Relaxed structures from a DFT study of interstitial As at the 30° Shockley partial in Si (Fd-3m)

They can include metastable forms and reference structures, such as a clean host or a free molecule. Learned potentials proposed many of the starting structures, and made any amorphous part.

The defect in the dipole's cell (AsSi576, net moment 1 μB), relaxed in r2SCAN:
577
Lattice="20.5541 -18.8822 0.9265 19.5229 18.8822 -0.7957 0 0 15.3992" pbc="T T T"
Si 11.992 9.037 -0.318
Si 27.563 9.824 -0.262
Si 16.497 5.887 -0.15
Si 25.375 6.672 -0.168
Si 25.358 9.02 -0.182
Si 14.235 9.809 -0.205
Si 14.266 12.174 -0.187
Si 16.545 3.531 -0.082
Si 23.215 3.53 -0.062
Si 23.165 5.883 -0.119
Si 18.722 6.667 -0.121
Si 18.706 9.023 -0.14
Si 20.93 9.807 -0.134
Si 20.942 12.163 -0.11
Si 16.508 12.951 -0.122
Si 23.161 12.95 -0.135
Si 16.576 15.31 -0.056
Si 23.201 15.306 -0.072
Si 21.008 2.739 -0.04
Si 18.817 16.107 -0.028
Si 12.378 -0.413 0.139
Si 18.901 -0.401 0.086
Si 14.547 0.389 0.069
Si 21.102 0.385 0.069
Si 12.422 -2.781 0.265
Si 25.75 -2.74 0.26
Si 28.098 -6.638 0.409
Si 10.288 -6.039 0.434
Si 10.285 -3.731 0.434
As 31.208 0.007 0.352
Si 30.332 -5.79 0.516
Si 30.353 -3.372 0.46
Si 8.047 -6.727 0.555
Si 5.884 -2.771 0.667
Si 32.698 -2.776 0.785
Si 5.962 -0.39 0.843
Si 3.801 0.413 0.931
Si 33.323 -0.497 1.07
Si 39.583 -0.408 1.06
Si 37.396 0.394 1.095
Si 4.071 2.768 1.155
Si 6.337 3.535 1.238
Si 6.379 5.9 1.316
Si 33.094 3.55 1.415
Si 33.121 5.904 1.467
Si 8.627 6.654 1.517
Si 28.69 6.717 1.618
Si 28.682 9.054 1.635
Si 10.875 9.849 1.58
Si 9.19 -0.626 1.714
Si 10.949 2.696 1.679
Si 30.842 2.936 1.692
Si 13.134 5.883 1.68
Si 26.493 5.898 1.748
Si 15.358 9.029 1.734
Si 13.171 3.519 1.762
Si 26.528 3.545 1.806
Si 19.837 5.88 1.813
Si 15.366 6.667 1.759
Si 22.054 6.664 1.806
Si 22.036 9.017 1.788
Si 17.591 9.808 1.781
Si 24.251 9.8 1.752
Si 24.255 12.149 1.772
Si 17.612 12.167 1.805
Si 19.842 12.953 1.823
Si 17.673 2.742 1.866
Si 24.331 2.744 1.867
Si 19.888 3.525 1.874
Si 19.898 15.309 1.891
Si 22.123 16.108 1.876
Si 15.59 -0.403 2.043
Si 22.247 -0.402 1.99
Si 11.247 0.368 2.035
Si 17.792 0.389 2.008
Si 24.446 0.39 1.963
Si 17.977 -16.118 2.079
Si 20.201 -15.319 2.067
Si 20.244 -12.962 2.143
Si 20.17 -3.541 2.116
Si 15.722 -2.758 2.129
Si 22.386 -2.755 2.124
Si 28.571 -0.347 2.052
Si 15.81 -12.179 2.194
Si 22.473 -12.176 2.163
Si 15.814 -9.826 2.224
Si 22.487 -9.817 2.194
Si 18.03 -9.036 2.188
Si 24.719 -9.035 2.244
Si 18.009 -6.682 2.178
Si 24.707 -6.673 2.225
Si 13.568 -5.912 2.241
Si 20.226 -5.896 2.17
Si 13.525 -3.558 2.191
Si 26.898 -3.513 2.229
Si 11.384 -9.073 2.347
Si 26.937 -5.878 2.305
Si 9.173 -2.886 2.325
Si 29.113 -2.652 2.316
Si 29.201 -9.844 2.402
Si 11.374 -6.735 2.369
Si 30.529 0.749 2.447
Si 31.448 -6.65 2.465
Si 6.943 -5.956 2.498
Si 6.965 -3.618 2.542
Si 33.705 -5.923 2.661
Si 33.771 -3.564 2.743
Si 7.264 0.368 2.691
Si 36.028 -2.775 2.805
Si 2.738 -0.406 2.851
Si 0.552 0.4 2.9
Si 36.285 -0.414 3.011
Si 34.114 0.407 3.114
Si 7.481 2.709 3.146
Si 34.198 2.775 3.301
Si 32.022 6.698 3.417
Si 9.749 3.437 3.535
Si 9.753 5.829 3.476
Si 11.992 9.035 3.532
Si 29.747 3.751 3.602
Si 29.768 6.051 3.57
Si 11.987 6.653 3.578
Si 14.234 9.809 3.649
Si 27.578 9.811 3.588
Si 14.314 2.736 3.729
Si 16.492 5.882 3.7
Si 23.173 5.882 3.73
Si 18.717 6.664 3.729
Si 25.383 6.677 3.68
Si 18.706 9.021 3.708
Si 25.364 9.025 3.667
Si 20.93 9.807 3.715
Si 14.259 12.175 3.673
Si 20.949 12.164 3.737
Si 16.5 12.953 3.731
Si 23.171 12.951 3.713
Si 21.014 2.74 3.81
Si 27.61 2.781 3.752
Si 16.539 3.525 3.77
Si 23.22 3.529 3.789
Si 16.561 15.313 3.805
Si 23.224 15.309 3.772
Si 18.8 16.106 3.829
Si 18.941 -0.4 3.926
Si 14.435 0.385 3.949
Si 21.14 0.387 3.913
Si 21.285 -16.114 3.986
Si 16.888 -15.317 4.028
Si 23.525 -15.318 4.014
Si 19.049 -2.754 4.031
Si 12.226 -0.431 4.044
Si 25.411 -0.407 3.978
Si 27.543 0.418 3.963
Si 16.915 -12.962 4.101
Si 23.578 -12.959 4.091
Si 19.135 -12.175 4.077
Si 19.142 -9.819 4.11
Si 21.365 -9.036 4.116
Si 21.343 -6.681 4.104
Si 16.898 -5.898 4.104
Si 23.567 -5.901 4.135
Si 16.843 -3.545 4.053
Si 23.51 -3.546 4.074
Si 12.416 -2.778 4.121
Si 25.726 -2.747 4.12
Si 25.82 -12.183 4.158
Si 12.505 -9.849 4.239
Si 25.843 -9.815 4.182
Si 14.709 -9.039 4.16
Si 14.689 -6.688 4.153
Si 28.083 -9.033 4.3
Si 28.088 -6.653 4.254
Si 10.245 -5.92 4.29
Si 10.228 -3.559 4.296
Si 30.328 -3.437 4.292
Si 8.045 -6.726 4.405
Si 30.326 -5.829 4.35
Si 5.926 -2.791 4.508
Si 32.621 -2.741 4.64
Si 6.146 -0.429 4.63
Si 3.941 0.394 4.734
Si 30.884 0.605 4.815
Si 39.507 -0.408 4.935
Si 32.954 -0.409 4.992
Si 37.313 0.395 4.989
Si 4.09 2.758 4.994
Si 6.351 3.524 5.072
Si 6.387 5.892 5.157
Si 33.126 3.609 5.253
Si 33.133 5.945 5.323
Si 30.917 2.876 5.406
Si 8.632 6.652 5.362
Si 10.874 9.849 5.429
Si 10.923 2.681 5.543
Si 13.125 5.871 5.533
Si 28.678 6.74 5.53
Si 28.679 9.071 5.516
Si 13.156 3.503 5.616
Si 26.482 5.911 5.611
Si 15.36 6.658 5.609
Si 15.357 9.02 5.583
Si 22.036 9.015 5.635
Si 17.59 9.803 5.629
Si 24.251 9.798 5.601
Si 24.253 12.145 5.625
Si 17.616 12.163 5.65
Si 28.924 -0.362 5.745
Si 17.677 2.742 5.713
Si 24.318 2.748 5.732
Si 19.89 3.526 5.722
Si 26.511 3.562 5.67
Si 19.839 5.88 5.66
Si 22.055 6.664 5.652
Si 19.846 12.951 5.668
Si 19.906 15.308 5.732
Si 22.133 16.108 5.715
Si 15.624 -0.404 5.848
Si 17.817 0.39 5.83
Si 17.957 -16.118 5.941
Si 20.185 -15.319 5.924
Si 22.193 -0.406 5.887
Si 24.371 0.395 5.891
Si 20.235 -12.962 5.996
Si 15.822 -12.162 6.043
Si 22.465 -12.173 6.015
Si 22.484 -9.815 6.045
Si 18.034 -9.031 6.041
Si 18.008 -6.679 6.033
Si 20.224 -5.896 6.024
Si 13.532 -3.561 6.04
Si 20.164 -3.542 5.971
Si 15.727 -2.758 5.971
Si 22.377 -2.757 5.982
Si 11.095 0.348 5.984
Si 15.819 -9.813 6.076
Si 24.718 -9.033 6.095
Si 24.708 -6.671 6.075
Si 13.574 -5.914 6.083
Si 26.903 -3.513 6.076
Si 11.386 -9.076 6.171
Si 11.379 -6.738 6.169
Si 26.942 -5.879 6.152
Si 29.139 -2.694 6.151
Si 29.201 -9.847 6.251
Si 31.443 -6.648 6.316
Si 9.15 -2.878 6.302
Si 6.939 -5.96 6.353
Si 6.95 -3.624 6.419
Si 33.692 -5.897 6.511
Si 33.732 -3.528 6.586
Si 2.791 -0.404 6.641
Si 7.112 0.397 6.638
Si 35.999 -2.767 6.659
Si 0.598 0.399 6.699
Si 36.161 -0.402 6.896
Si 9.154 -0.625 6.955
Si 33.948 0.416 7.002
Si 7.455 2.728 7.015
Si 34.159 2.777 7.158
Si 9.747 5.835 7.33
Si 32.024 6.712 7.272
Si 9.736 3.446 7.391
Si 29.837 3.555 7.406
Si 29.821 5.913 7.399
Si 11.984 6.655 7.428
Si 11.992 9.035 7.38
Si 27.561 9.832 7.445
Si 16.497 5.884 7.548
Si 25.37 6.679 7.539
Si 25.356 9.026 7.521
Si 14.234 9.81 7.492
Si 14.262 12.177 7.508
Si 14.326 2.736 7.576
Si 27.645 2.772 7.576
Si 16.545 3.529 7.617
Si 23.208 3.535 7.646
Si 23.161 5.886 7.585
Si 18.721 6.665 7.577
Si 18.708 9.021 7.557
Si 20.931 9.805 7.563
Si 20.946 12.161 7.585
Si 23.164 12.949 7.562
Si 16.506 12.951 7.573
Si 16.569 15.31 7.638
Si 23.207 15.304 7.622
Si 27.815 0.424 7.679
Si 21.002 2.74 7.665
Si 18.813 16.105 7.667
Si 21.295 -16.115 7.826
Si 12.38 -0.413 7.839
Si 18.887 -0.402 7.795
Si 25.606 -0.395 7.761
Si 14.548 0.389 7.77
Si 21.082 0.386 7.787
Si 16.863 -15.322 7.887
Si 23.535 -15.321 7.852
Si 23.583 -12.962 7.933
Si 19.13 -12.177 7.93
Si 16.833 -3.542 7.907
Si 23.522 -3.536 7.922
Si 19.039 -2.754 7.885
Si 16.907 -12.964 7.955
Si 25.825 -12.19 8.002
Si 19.143 -9.819 7.961
Si 25.845 -9.821 8.03
Si 14.704 -9.039 8.012
Si 21.367 -9.034 7.967
Si 14.679 -6.689 8.007
Si 21.35 -6.677 7.954
Si 16.888 -5.896 7.957
Si 23.576 -5.894 7.984
Si 12.422 -2.781 7.964
Si 25.747 -2.745 7.966
Si 12.49 -9.824 8.094
Si 28.083 -9.036 8.149
Si 28.086 -6.655 8.107
Si 10.289 -6.04 8.134
Si 10.287 -3.732 8.133
Si 30.322 -5.831 8.206
Si 30.324 -3.44 8.153
Si 8.047 -6.721 8.258
Si 5.888 -2.772 8.362
Si 32.602 -2.716 8.514
Si 5.976 -0.391 8.53
Si 3.821 0.414 8.612
Si 39.569 -0.409 8.741
Si 37.374 0.395 8.78
Si 32.822 -0.373 8.948
Si 4.075 2.769 8.851
Si 6.34 3.535 8.936
Si 6.38 5.9 9.015
Si 33.114 3.603 9.129
Si 33.132 5.941 9.177
Si 8.628 6.654 9.217
Si 28.694 6.718 9.322
Si 28.684 9.056 9.337
Si 10.876 9.847 9.279
Si 9.192 -0.626 9.411
Si 10.95 2.696 9.379
Si 30.904 2.875 9.367
Si 13.133 5.884 9.38
Si 26.496 5.901 9.447
Si 15.36 9.025 9.428
Si 13.171 3.519 9.462
Si 26.537 3.549 9.507
Si 19.835 5.882 9.514
Si 15.366 6.665 9.456
Si 22.05 6.668 9.507
Si 22.034 9.019 9.489
Si 17.592 9.805 9.476
Si 24.249 9.805 9.454
Si 17.617 12.162 9.496
Si 24.254 12.152 9.473
Si 19.846 12.95 9.517
Si 17.669 2.742 9.568
Si 24.339 2.747 9.566
Si 19.884 3.528 9.576
Si 19.907 15.306 9.579
Si 22.131 16.107 9.568
Si 15.583 -0.403 9.747
Si 22.254 -0.401 9.692
Si 28.826 -0.368 9.671
Si 11.248 0.369 9.735
Si 17.782 0.389 9.714
Si 24.457 0.392 9.664
Si 17.97 -16.119 9.78
Si 20.195 -15.32 9.766
Si 20.241 -12.963 9.843
Si 20.171 -3.538 9.817
Si 15.72 -2.757 9.83
Si 22.387 -2.754 9.826
Si 15.82 -12.162 9.898
Si 22.471 -12.177 9.862
Si 15.82 -9.813 9.926
Si 22.486 -9.817 9.894
Si 18.035 -9.029 9.889
Si 24.719 -9.037 9.944
Si 18.012 -6.677 9.879
Si 24.707 -6.675 9.925
Si 13.568 -5.911 9.941
Si 20.229 -5.892 9.871
Si 13.524 -3.557 9.892
Si 26.899 -3.521 9.929
Si 11.386 -9.071 10.05
Si 26.939 -5.885 10.005
Si 9.174 -2.886 10.025
Si 29.125 -2.696 10.011
Si 30.9 0.615 9.969
Si 29.201 -9.845 10.103
Si 11.374 -6.733 10.071
Si 31.451 -6.652 10.165
Si 6.942 -5.951 10.2
Si 6.965 -3.614 10.242
Si 33.705 -5.908 10.349
Si 33.756 -3.544 10.416
Si 7.265 0.368 10.389
Si 36.028 -2.778 10.497
Si 2.769 -0.407 10.525
Si 0.596 0.402 10.556
Si 36.314 -0.423 10.696
Si 34.144 0.377 10.786
Si 7.482 2.709 10.845
Si 34.204 2.756 10.999
Si 32.027 6.705 11.126
Si 9.749 3.438 11.235
Si 9.753 5.83 11.177
Si 11.992 9.039 11.234
Si 29.793 3.709 11.266
Si 29.784 6.019 11.254
Si 11.987 6.656 11.279
Si 14.236 9.805 11.34
Si 27.577 9.814 11.287
Si 14.312 2.737 11.43
Si 27.646 2.772 11.429
Si 16.49 5.884 11.4
Si 23.173 5.884 11.428
Si 18.715 6.666 11.43
Si 25.383 6.679 11.378
Si 18.705 9.023 11.408
Si 25.363 9.027 11.366
Si 20.928 9.809 11.415
Si 14.267 12.169 11.353
Si 20.948 12.166 11.437
Si 16.51 12.944 11.422
Si 23.17 12.954 11.413
Si 21.015 2.742 11.508
Si 16.536 3.526 11.471
Si 23.221 3.531 11.485
Si 16.581 15.3 11.484
Si 23.223 15.311 11.472
Si 18.818 16.103 11.514
Si 18.941 -0.399 11.625
Si 25.514 -0.395 11.631
Si 21.14 0.388 11.608
Si 27.687 0.407 11.564
Si 21.293 -16.112 11.679
Si 16.888 -15.319 11.731
Si 23.53 -15.315 11.71
Si 19.049 -2.753 11.731
Si 12.221 -0.431 11.747
Si 14.43 0.386 11.653
Si 16.918 -12.962 11.803
Si 23.582 -12.957 11.789
Si 19.138 -12.174 11.778
Si 19.144 -9.817 11.81
Si 21.368 -9.033 11.816
Si 21.348 -6.677 11.804
Si 16.899 -5.896 11.805
Si 23.574 -5.896 11.835
Si 16.843 -3.544 11.754
Si 23.52 -3.539 11.772
Si 12.414 -2.777 11.822
Si 25.74 -2.742 11.817
Si 25.823 -12.181 11.857
Si 12.507 -9.844 11.945
Si 25.846 -9.813 11.882
Si 14.711 -9.035 11.862
Si 14.69 -6.686 11.854
Si 28.086 -9.031 12
Si 28.094 -6.651 11.957
Si 10.245 -5.919 11.992
Si 10.226 -3.558 11.998
Si 30.347 -3.442 11.997
Si 8.044 -6.723 12.106
Si 30.334 -5.83 12.053
Si 5.925 -2.788 12.209
Si 32.646 -2.746 12.339
Si 6.144 -0.427 12.33
Si 3.939 0.395 12.432
Si 30.956 0.597 12.431
Si 39.6 -0.414 12.589
Si 37.444 0.402 12.607
Si 33.028 -0.42 12.689
Si 4.091 2.76 12.693
Si 6.352 3.525 12.771
Si 6.389 5.894 12.857
Si 33.138 3.59 12.956
Si 33.14 5.931 13.025
Si 30.934 2.848 13.097
Si 8.633 6.655 13.063
Si 10.875 9.859 13.132
Si 10.921 2.682 13.244
Si 13.124 5.873 13.234
Si 28.686 6.726 13.209
Si 28.682 9.061 13.206
Si 13.155 3.504 13.317
Si 26.526 3.553 13.348
Si 26.489 5.904 13.3
Si 15.359 6.661 13.309
Si 15.356 9.023 13.281
Si 22.034 9.017 13.336
Si 17.59 9.805 13.33
Si 24.249 9.799 13.301
Si 24.25 12.147 13.327
Si 28.981 -0.346 13.417
Si 17.677 2.744 13.412
Si 24.33 2.748 13.419
Si 19.891 3.527 13.421
Si 19.839 5.882 13.36
Si 22.055 6.664 13.351
Si 17.616 12.164 13.351
Si 19.846 12.953 13.369
Si 19.907 15.31 13.431
Si 22.133 16.111 13.415
Si 15.624 -0.403 13.548
Si 17.817 0.391 13.529
Si 24.415 0.393 13.542
Si 17.98 -16.115 13.632
Si 20.2 -15.312 13.619
Si 22.225 -0.403 13.561
Si 20.244 -12.957 13.694
Si 15.825 -12.163 13.744
Si 22.472 -12.168 13.714
Si 22.49 -9.81 13.745
Si 18.036 -9.03 13.741
Si 18.01 -6.678 13.732
Si 20.226 -5.894 13.723
Si 13.531 -3.561 13.74
Si 20.169 -3.54 13.669
Si 15.726 -2.758 13.671
Si 22.383 -2.755 13.677
Si 11.089 0.349 13.686
Si 15.821 -9.814 13.776
Si 24.723 -9.027 13.795
Si 24.717 -6.664 13.775
Si 13.573 -5.914 13.784
Si 26.92 -3.5 13.773
Si 29.158 -2.675 13.847
Si 11.386 -9.075 13.873
Si 11.378 -6.738 13.871
Si 26.951 -5.868 13.853
Si 29.204 -9.842 13.952
Si 31.448 -6.635 14.025
Si 9.146 -2.876 14.003
Si 6.936 -5.958 14.053
Si 6.946 -3.622 14.121
Si 33.713 -5.919 14.197
Si 33.785 -3.562 14.252
Si 36.049 -2.775 14.338
Si 2.797 -0.402 14.346
Si 7.1 0.397 14.345
Si 0.607 0.4 14.402
Si 36.397 -0.425 14.5
Si 34.255 0.383 14.557
Si 9.145 -0.623 14.659
Si 7.452 2.728 14.716
Si 34.19 2.74 14.85
Si 9.746 5.835 15.03
Si 32.022 6.702 14.968
Si 9.733 3.446 15.091
Si 29.823 3.554 15.087
Si 29.815 5.91 15.089
Si 11.983 6.656 15.129
Si 27.788 0.429 15.344
Si 14.327 2.737 15.275
Si 27.633 2.773 15.27
Si 25.59 -0.392 15.444
Si 21.301 -16.113 15.525
Si 16.876 -15.323 15.582
Si 23.539 -15.319 15.553
Si 23.587 -12.959 15.633
Si 19.136 -12.175 15.629
Si 16.835 -3.542 15.605
Si 23.525 -3.534 15.619
Si 19.042 -2.754 15.582
Si 16.915 -12.966 15.653
Si 25.829 -12.185 15.702
Si 19.145 -9.819 15.66
Si 25.85 -9.814 15.73
Si 14.703 -9.042 15.711
Si 21.369 -9.032 15.667
Si 14.679 -6.691 15.706
Si 21.352 -6.676 15.653
Si 16.889 -5.897 15.656
Si 23.577 -5.892 15.683
Si 12.491 -9.831 15.793
Si 28.089 -9.024 15.849
